Computed values

r2SCAN+U predicts that Ba₃Co₂O₈ (R-3m, #166) has an enthalpy of formation of -1.88 eV atom⁻¹.